First-principles data

crystal  symmetry  observed  method  crystal density [g/cc]  average nearest-neighbour interatomic distance [Å]  lattice constant a [Å]  mean As-site bond distance (CN = 3) [Å]
BAs  P-6m2  BAs (zincblende, F-43m): density 5.22 g/cm³ (300 K)  rev-vdW-DF2  3.834  1.958  3.392  1.958